Calculated properties

At the r2SCAN on HSE06 geometries level, the complex formed by a Ta dopant on a Zr site and a Mg dopant on a Zr site in baddeleyite (zirconia) (charge -2, spin 1/2, about C1 symmetry, nucleus: Zr with 7 O at 2.06 to 2.28 Å, 3.45 Å from the atom with the most spin) (remark: hardly checked against measurements for such a metal; the isotropic part lacks core polarization; in a test radical the isotropic part was over 25% off the all-electron value) shows a Zr-91 spin-dipolar hyperfine constant A_dip (A∥ = A_iso + 2A_dip) of 0.51 MHz. According to HSE06, the complex formed by a N dopant on an O site and a Ga dopant on a Hf site in HfZrO4 (HZO) (#7) (polar orthorhombic phase, Hf and Zr in alternate (001) planes, charge +3, spin 1/2, on the O site with 1 Hf and 2 Zr at a mean 2.11 Å, about C1 symmetry, nucleus: Zr with 7 O at 2.03 to 2.36 Å, 3.31 Å from the atom with the most spin) (remark: the isotropic part lacks core polarization) has a Zr-91 spin-dipolar hyperfine constant A_dip (A∥ = A_iso + 2A_dip) of -1.93 MHz. At the DD-PBE0 on HSE06 geometries level, the complex formed by interstitial N and a Zr dopant on an Al site in 2H-aluminum nitride (charge -1, spin 1/2, about C1 symmetry, nucleus: Zr with 5 N at 2.04 to 2.13 Å, part of the defect, 2.04 Å from the atom with the most spin) (remark: this charge is never the stable one; the isotropic part lacks core polarization) shows a Zr-91 spin-dipolar hyperfine constant A_dip (A∥ = A_iso + 2A_dip) of 1.41 MHz. According to PBEsol on HSE06 geometries, a Zr dopant on a Ga site in zinc-blende gallium arsenide (#216) (charge 0, spin 1/2, about D2 symmetry, nucleus: Zr with 4 As at 2.61 Å, part of the defect and with the most spin) (remark: hardly checked against measurements for such a metal; the orbital term is left out, and may be large; the isotropic part lacks core polarization) has a Zr-91 spin-dipolar hyperfine constant A_dip (A∥ = A_iso + 2A_dip) of 14.2 MHz. At the DD-PBE0 on HSE06 geometries level, the complex formed by a N dopant on an O site and a N dopant on an O site in zircon-type ZrSiO4 (charge -1, spin 1/2, about C1 symmetry, nucleus: Zr with 7 O at 2.12 to 2.35 Å and 1 N at 2.19 Å, 4.77 Å from the atom with the most spin) (remark: this charge is never the stable one; the isotropic part lacks core polarization) shows a Zr-91 spin-dipolar hyperfine constant A_dip (A∥ = A_iso + 2A_dip) of -1.98 MHz. According to DD-PBE0 on HSE06 geometries, the complex formed by a Zr dopant on a Si site and a Ga dopant on a Si site in alpha-quartz silica (charge 0, spin 1/2, about C1 symmetry, nucleus: Zr with 4 O at 1.90 to 2.05 Å, part of the defect, 2.05 Å from the atom with the most spin) (remark: HSE06, which gave the structure, may spread the hole too far; the isotropic part lacks core polarization) has a Zr-91 spin-dipolar hyperfine constant A_dip (A∥ = A_iso + 2A_dip) of -5.50 MHz. At the PBEsol on HSE06 geometries level, the complex formed by interstitial O and a Zr dopant on an In site in bixbyite indium oxide (charge 0, spin 1/2, on the In site with 6 O at a mean 2.19 Å, about C1 symmetry, nucleus: Zr with 7 O at 2.01 to 2.23 Å, part of the defect, 2.01 Å from the atom with the most spin) (remark: this charge is never the stable one; the isotropic part lacks core polarization) shows a Zr-91 spin-dipolar hyperfine constant A_dip (A∥ = A_iso + 2A_dip) of 0.49 MHz.